Calculations on CH2OH adsorbed on Ir(111) precovered with 2.5 Me-amd per nm² (1.61 nm² cell, Me-amd: N,N'-dimethylacetamidinate) with rev-vdW-DF2 yield a net atoms-in-molecules (AIM) charge of the adsorbate of -0.16 e, a work function change upon adsorption, ΔΦ of -0.09 eV and a highest-frequency harmonic mode of the adsorbate of 3410 cm-1.

With rev-vdW-DF2, we obtain for CH3CNCH3 on Al/Cu-terminated θ-CuAl2(101) a net atoms-in-molecules (AIM) charge of the adsorbate of -1.03 e, a ΔWF on adsorption, 1.41 nm² per adsorbate of -0.63 eV and a highest-frequency harmonic mode of the adsorbate of 3019 cm-1.

Calculations on BF3 adsorbed on α-cristobalite SiO2(101) with 4.9 F per nm² (coverage 0.61 per nm², intact) with r²SCAN+rVV10 yield a net QTAIM charge of the adsorbate of -0.01 e and a vacuum level shift upon adsorption of 0.01 eV.

With rev-vdW-DF2, we obtain for SiH2CH3 adsorbed on Si-terminated IrSi(011) (axes b < a < c) precovered with 2.5 CH2CHCH2 per nm² (surface cell area 1.57 nm²) a net atoms-in-molecules (AIM) charge of the adsorbate of 0.54 e, a work function change upon adsorption, ΔΦ of -0.07 eV and a highest-frequency harmonic mode of the adsorbate of 3011 cm-1.

With rev-vdW-DF2, we obtain for Al(CH3)2Cl adsorbed on (111)-oriented Al3Sc with Al/Sc termination after predeposition of 10.3 Sc atoms/nm² (surface cell area 1.16 nm²) (remark: the surface itself rearranges; the program warned about an electronic state; an adsorbed state may be short-lived; it may split as it lands) a net atoms-in-molecules (AIM) charge of the adsorbate of -1.79 e, a work function change upon adsorption, ΔΦ of -0.12 eV and a highest-frequency harmonic mode of the adsorbate of 3004 cm-1.

Calculations on Ru(CO)4 adsorbed on Ru/Si-terminated CsCl-type RuSi(110) precovered with 5.1 Cl per nm² (surface cell area 0.97 nm²) with rev-vdW-DF2 (remark: the layer rearranges into a higher form than its reference, and a lower one may exist) yield a net atoms-in-molecules (AIM) charge of the adsorbate of -0.32 e, a work function change upon adsorption, ΔΦ of 0.45 eV and a highest-frequency harmonic mode of the adsorbate of 2043 cm-1.

Calculations on CH3OH adsorbed on Mo(110) precovered with 1.1 PhMe per nm² (surface cell area 1.75 nm²) with rev-vdW-DF2 yield a net atoms-in-molecules (AIM) charge of the adsorbate of -0.06 e, a work function change upon adsorption, ΔΦ of -0.28 eV and a highest-frequency harmonic mode of the adsorbate of 3395 cm-1.

With rev-vdW-DF2, we obtain for HI adsorbed on Cl-precovered Rh(111) with 6.0 Cl atoms per nm² (surface cell area 1.01 nm²) a net atoms-in-molecules (AIM) charge of the adsorbate of 0.24 e, a work function change upon adsorption, ΔΦ of -0.32 eV and a highest-frequency harmonic mode of the adsorbate of 1751 cm-1.

With rev-vdW-DF2, we obtain for AlH(CH3) adsorbed on Al/Ni-terminated NiAl(110) precovered with 1.2 iPr-dad per nm² (1.64 nm² cell, iPr-dad: 1,4-diisopropyl-1,4-diazabutadiene) a net atoms-in-molecules (AIM) charge of the adsorbate of 0.82 e, a work function change upon adsorption, ΔΦ of 0.01 eV and a highest-frequency harmonic mode of the adsorbate of 2999 cm-1.

Calculations on Ni(CH2CHCH2)Cp adsorbed on Ni/Si-terminated NiSi(111) precovered with 2.6 H per nm² (1.16 nm² cell) with rev-vdW-DF2 yield a net atoms-in-molecules (AIM) charge of the adsorbate of -0.63 e, a work function change upon adsorption, ΔΦ of -0.80 eV and a highest-frequency harmonic mode of the adsorbate of 3154 cm-1.

With rev-vdW-DF2, we obtain for CN on Al-terminated ZrAl3(110) with the ZrAl₃-type (D0₂₃) structure a net atoms-in-molecules (AIM) charge of the adsorbate of -1.14 e, a ΔWF on adsorption, 1.47 nm² per adsorbate of 0.18 eV and a highest-frequency harmonic mode of the adsorbate of 1946 cm-1.

With r²SCAN+rVV10, we obtain for dicobalt hexacarbonyl tert-butylacetylene adsorbed on bare rutile SnO2(110) (molecularly adsorbed at 0.78 per nm²) a net QTAIM charge of the adsorbate of 0.04 e and a vacuum level shift upon adsorption of -1.41 eV.

With rev-vdW-DF2, we obtain for atomic I adsorbed on Ni-terminated δ-Ni2Si(100) (axes b < a < c) precovered with 22.9 Ni per nm² (surface cell area 1.05 nm²) a net atoms-in-molecules (AIM) charge of the adsorbate of -0.13 e, a work function change upon adsorption, ΔΦ of -0.20 eV and a highest-frequency harmonic mode of the adsorbate of 92 cm-1.

With r²SCAN+rVV10, we obtain for RuCp2 adsorbed on fluorinated bixbyite In2O3(111), with 10.1 F per nm² (molecularly adsorbed at 0.56 per nm²) (remark: the gap nearly closes, so it's sensitive to the cell and method; one of several forms of this termination) a net QTAIM charge of the adsorbate of 0.19 e and a vacuum level shift upon adsorption of -0.82 eV.

Calculations on GaEt3 adsorbed on bare monoclinic HfO2(001) (molecularly adsorbed at 0.95 per nm²) with r²SCAN+rVV10 (remark: the surface is metastable, as it has a lower form) yield a net QTAIM charge of the adsorbate of 0.03 e and a vacuum level shift upon adsorption of -0.43 eV.

Calculations on MoO(OH)Br2 adsorbed on Si-terminated Mo5Si3(110) with rev-vdW-DF2 (remark: some starts fell apart, so it may be short-lived) yield a net atoms-in-molecules (AIM) charge of the adsorbate of -1.82 e, a ΔWF on adsorption, 1.01 nm² per adsorbate of 0.31 eV and a highest-frequency harmonic mode of the adsorbate of 3556 cm-1.